{"formula": "bare (0001)-oriented β-Si3N4 surface", "case": "Hf atom (bonded to 4 Cl, and to 3 N of the surface) of intact adsorbed HfCl4, areal coverage of 0.67 per square nanometer", "xc": "r2SCAN ΔSCF on r2SCAN+rVV10 geometries", "remark": "not checked against measurements; the surface is metastable, as it has a lower form; partly dissociated, with a bond stretched by over 18%; less sure for a transition metal in a compound", "Hf 4f7/2 BE shift, initial-state part (reference: Hf bonded to 4 Cl in gas-phase HfCl4) [eV]": -0.14}
{"formula": "gas-phase dissociative electron attachment e⁻ + MoO2Cl(OMe) → MoO2(OMe)⁻ + Cl", "xc": "B2GP-PLYP-D3(BJ)//ωB97X-D3(BJ)", "remark": "not checked against measurements", "thermochemical onset at 0 K [eV]": 2.74}
{"formula": "low-density a-InGaZnO4 (ρ = 5.24 g/cm³)", "case": "O atom (bonded to 1 In, 1 Ga and 1 Zn at 1.87 to 2.04 Å), quenched sample no. 3, free of defects", "xc": "r2SCAN with semicore states", "remark": "such values missed their lab check; a learned potential made the glass", "electric quadrupole coupling constant C_Q of the O-17 nucleus [MHz]": 5.26}
{"formula": "free-standing β-Ga2O3 (-201) slab (C2/m phase) with 6 cation layers", "case": "hkl for a 12.2 × 3.0 × 5.8 Å cell, 2×1 in-plane cell, +4 H2O per face per 45 Å²", "xc": "one-shot HSE06 on r2SCAN+rVV10 orbitals and geometries", "remark": "not checked against measurements; some molecules are loosely bound and turn easily; sensitive to the arrangement of H", "ionisation energy change ΔIE from the bare film (bulk band-edge reference, two-face average) [eV]": -1.22}
{"formula": "Li-Pd-Ga compound LiPdGa2", "sg": "Fm-3m", "case": "r2SCAN-optimized geometry", "xc": "r2SCAN + SOC + Boltzmann transport with a constant mean free path", "remark": "the same calculation in r2SCAN missed its lab check", "apparent Hall density at T = 295 K based on the magnitude of the average RH [×10²² cm⁻³]": 4.30, "Hall mobility at 295 K normalized to a 1 nm mean free path [cm² V⁻¹ s⁻¹]": 1.26}
{"formula": "monoclinic hafnia", "sg": "P21/c", "case": "O–O defect pair (O_i–O_i), charge +1, spin 1/2, about C1 symmetry, nucleus: O with 1 O at 1.37 Å and 3 Hf at 2.21 to 2.82 Å, part of the defect and with the most spin", "xc": "DD-PBE0 on HSE06 geometries", "remark": "the sign means little, as η is near 1", "¹⁷O quadrupole coupling constant [MHz]": 14.1}
{"formula": "an adatom of K on free-standing monolayer GaS", "xc": "rev-vdW-DF2", "remark": "a carrier spreads over the cell; not checked against measurements", "binding energy of the free neutral atom to the sheet (positive if bound) [eV]": 1.35}
{"formula": "amorphous indium zinc oxide with an atomic In:Zn ratio of 1:1", "case": "O atom (bonded to 1 In and 3 Zn; 3.09 Å from the defect) at an O vacancy holding one H (charge +1; as H on metal; the missing O was bonded to 4 In; nearest metals In at 2.1 Å, In at 2.2 Å, In at 2.2 Å, In at 2.4 Å and Zn at 3.5 Å)", "xc": "r2SCAN", "remark": "such values missed their lab check; a learned potential made the glass", "electric quadrupole coupling constant C_Q of the O-17 nucleus [MHz]": -1.16, "quadrupolar asymmetry": 0.20}
{"formula": "reaction Al(CH3CH(CH2)CH3)(N(CH3)2)* → Al(CH3CH(CH2)CH3)* + N(CH3)2* on Al-terminated Al3Ti(110)", "xc": "optB88-vdW//rev-vdW-DF2", "remark": "this method puts whole depositions too far uphill", "reaction energy at infinite separation of the adsorbed species [eV]": 0.28}
{"formula": "non-crystalline SiO2 of normal mass density from a bond-switching simulation", "case": "reaction Si-O + NH3 → Si-NH2 + H-O of one molecule with one Si-O bond, attack at the Si of one SiO4 unit, 1.61 Å bond taken as typical, leaving O shared by 2 Si with a bridging angle of 132°", "xc": "PBE0-D3(BJ) on r2SCAN+rVV10 geometries", "remark": "the same calculation in r2SCAN+rVV10 missed its lab check on reaction energies; the glass is a bond-switching model; the attacked bond doesn't fully break", "energy of the product minus that of the free molecule plus the empty glass [eV]": 1.36}
{"formula": "P42/nmc-phase Hf0.5Zr0.5O2 with 6.25% Al cation substitution, charge-compensated by vacancies on 1.56% of O sites, plus uncompensated vacancies on another 3.12% of O sites", "case": "fully relaxed Hf15Zr15Al2O61 supercell, one special quasi-random structure", "xc": "LDA", "remark": "the same calculation in r2SCAN+rVV10 missed its lab check; the cell is held, and may deform if free; functionals disagree widely", "mean static k value at fixed strain": 47.0, "lowest eigenvalue of the clamped static dielectric tensor": 20.3, "intermediate principal static κ at fixed strain": 49.6, "highest principal static k value at fixed strain": 71.2}
{"formula": "copper (Cu)", "sg": "Fm-3m", "case": "Ni substitutional (Ni_Cu)", "xc": "RPBE on r2SCAN geometries", "remark": "not checked against measurements", "dissolution energy of Ni, referenced to bulk Ni [eV]": 0.00}
{"formula": "reaction Ta(N(CH3)2)2(NH3)* → Ta(N(CH3)2)2* + NH3* on N-terminated ε-TaN(10-11)", "xc": "rev-vdW-DF2", "remark": "this method missed its lab check", "barrier height from the adsorbed reactant to the transition state [eV]": 0.74}
{"formula": "unsupported (110) slab of rutile TiO2 (space group P42/mnm) containing 4 cation layers", "case": "-2% in-plane biaxial strain, unpassivated", "xc": "r2SCAN on r2SCAN+rVV10 geometries", "remark": "not checked against measurements", "surface energy per unit area (mean of both faces, relative to the equally strained crystal) [J/m^2]": 0.51, "magnitude of the vacuum-level offset between the two faces [eV]": 0.00}
{"formula": "O vacancy with added H near the interface of orthorhombic Hf0.5Zr0.5O2(100) on amorphous SiO2", "case": "in orthorhombic Hf0.5Zr0.5O2, 0.3 Å from interface 1", "xc": "HSE06", "remark": "one site in one model", "total spin magnetization in charge state 0 [Bohr magnetons]": 1, "nearest-neighbor distance of the H atom, to Hf, charge state 0 [angstrom]": 1.946, "IAO charge of the H atom, charge state 0 [e]": -0.31, "maximum on-site spin moment from Hirshfeld partitioning, on Zr, charge state 0 [Bohr magnetons]": 0.69}
{"formula": "Co adatom on a free-standing 1T-PtS2 monolayer with a nearest-neighbour S divacancy across the layer, one vacancy in the top and one in the bottom face", "case": "transition state for permeation through the layer", "xc": "r2SCAN+rVV10", "remark": "the saddle is unconfirmed", "out-of-plane distance from the centre plane of the sheet [angstrom]": 0.68, "Bader charge of Co [e]": 0.84, "m_Hirshfeld(Co) [Bohr magnetons]": 2.20, "net spin moment [Bohr magnetons]": 3, "d_min(Co–S) [angstrom]": 2.15, "d_min(Co–Pt) [angstrom]": 2.42}
{"formula": "layer of P adatoms on the Si-terminated (112) surface of tetragonal MoSi2", "case": "simulation cell of 1.24 nm² in the surface plane", "xc": "optB88-vdW//rev-vdW-DF2", "remark": "not checked against measurements; the surface itself rearranges; lies above a mixture of thinner and denser layers in rev-vdW-DF2", "average formation energy per adsorbed species at 9.7 per square nanometre, relative to PH3 and H2 in the gas phase [eV]": -0.56}
{"formula": "gas-phase reaction MoOBr4 → MoBr4 + O", "xc": "r2SCAN+rVV10//PBE0-D3(BJ)", "remark": "not checked against measurements", "heat of reaction, ΔH, at 298 K [kJ mol⁻¹]": 481.4}
{"formula": "unimolecular decomposition of MgH(NH2)(g) to Mg(NH2)(g) and H(g)", "xc": "ωB97M-V//ωB97X-D3(BJ)", "remark": "not checked against measurements", "BDE(0 K) [eV]": 3.10}
{"formula": "single copper adatom on Co(0001) whose surface layer is a quarter W", "xc": "r2SCAN+rVV10", "remark": "this method missed its lab check on metal adatoms; the added element's arrangement is assumed", "Eb of the adatom relative to the free atom (negative = bound) [eV]": -3.635}
{"formula": "H-containing amorphous SiBCN (8 at.% H, simulated as Si28B24N54C8H10)", "case": "reaction Si-N + H2O → Si-OH + H-N of one molecule with one Si-N bond, at one 1.86 Å bond picked for a low transition state, with the attacked Si bonded to 3 N and 1 C, and the leaving N to 3 Si at angles of 107° and 119° to the bond, with the molecule beside it, before it reacts", "xc": "r2SCAN+rVV10", "remark": "the glass is a bond-switching model", "atoms-in-molecules (AIM) charge on the Si undergoing attack [e]": 2.96, "leaving N Bader charge [e]": -2.25, "partial charge (Bader) on the molecule's O [e]": -1.38, "atoms-in-molecules (AIM) net charge of the transferred hydrogen [e]": 0.65}
{"formula": "saddle point for H migration into the Co/Si-terminated (100) surface of CoSi", "case": "1.3 H/nm², most stable subsurface site at depth ≤ 2.15 Å ↔ most stable site at depth 2.15–4.3 Å", "xc": "rev-vdW-DF2", "H vibrational frequency (lower of two transverse modes, frozen lattice) [1/cm]": 1333, "higher frequency of the two H modes orthogonal to the reaction coordinate in a rigid host [1/cm]": 2035}
{"formula": "WF2* + H* → WF* + HF* on W(110)", "xc": "rev-vdW-DF2", "remark": "this method missed its lab check; only an estimate, as no saddle converged", "activation energy relative to the separately adsorbed reactants [eV]": 1.93}
{"formula": "H atom adsorbed on Ir(111) at a Si precoverage of 15.5 nm⁻²", "case": "simulation cell of 1.61 nm² in the surface plane", "xc": "rev-vdW-DF2", "remark": "this method missed its lab check on clean surfaces; the clean surface's cell may differ in width", "change in adsorption energy relative to the clean surface (positive = weaker binding) [eV]": 0.47}